Simulation summary

crystal; symmetry; theory; average net Bader charge per Ca atom [e]; average net Bader charge per Rh atom [e]; average net Bader charge per Pt atom [e]; average net Bader charge per N atom [e]
tetragonal PtRhCa2N; P4/mmm, #123; DFT-r2SCAN; 1.42; -0.05; -1.45; -1.34